First-principles data

When Rb<sub>3</sub>BAs<sub>2</sub>(110) [#15] (thickness t = 19.5 Å) is calculated with GGA-PBEsol, the electron affinity is 1.5 eV.

When TiWO<sub>5</sub>(010) [#8] (thickness t = 9.4 Å) is calculated with MS0, the electron affinity is 5.2 eV.

We ran r2SCAN+D3(BJ) on a two-dimensional (2D) nanosheet of PdTeI<sub>2</sub> [#11] (1 layer thick) and found that its electron affinity is 5.4 eV.

We ran r2SCAN+rVV10 on copper(III) oxide(110) [#43] (thickness t = 11.2 Å) and found that its electron affinity is 7.2 eV.

We ran HSE on potassium difluoroiodate(100) [#29] (thickness t = 4.1 Å) and found that its electron affinity is 2.1 eV.

We ran GGA-PBEsol on FeBiO<sub>4</sub>(110) [#109] (thickness t = 7.3 Å) and found that its electron affinity is 5.6 eV.

When a two-dimensional (2D) nanosheet of In<sub>2</sub>Sb<sub>4</sub>Se<sub>4</sub>Te<sub>5</sub> [#8] (2L) is calculated with PBEsol+D3(BJ), the electron affinity is 4.7 eV.

When SrAuAs(11-20) [#187] (thickness t = 4.4 Å) is calculated with GGA-PBEsol, the electron affinity is 3.0 eV.

When the (001) surface of SnS [P4/nmm] (17.2 Å film) is calculated with GGA-PBEsol, the electron affinity is 3.6 eV. Measurements on SnS (Pnma) find an electron affinity of 3.65 eV (single crystal, 300 K, XPS and IPES).

When the (100) surface of MgCdTe2 [Pmn21] (11.4 Å film) is calculated with MS2, the electron affinity is 3.4 eV.

We ran LDA on a sheet of TiGeTe4 [Cmc21] (1 layer) and found that its electron affinity is 4.4 eV.

We ran vdW-DF3-opt2 on a sheet of MgAu2F8 [C2/m] (2 layers) and found that its electron affinity is 6.4 eV.